Simulation summary

Q: What does DFT-r2SCAN give for an O atom (bonded to 1 In and 3 Zn; 2.69 Å from the defect) at an O vacancy holding two H (charge +2; as one H on metal and a hydroxyl; the missing O was bonded to 2 In, 1 Ga and 1 Zn; nearest metals Ga at 1.7 Å, Zn at 2.2 Å, In at 2.3 Å, In at 2.3 Å and In at 3.7 Å) in amorphous InGaZnO4 generated with a cooling rate of 270 K/ps (remark: not checked against measurements; a learned potential made the glass; without the cell's charged background, about 0.2 eV higher per unit of positive charge; with the core hole its sign may differ)?
A: The initial-state O 1s binding-energy shift (relative to its element's mean in the defect-free film) is 0.85 eV and the initial-state O 1s binding-energy shift (relative to the same atom without the defect) is 0.58 eV.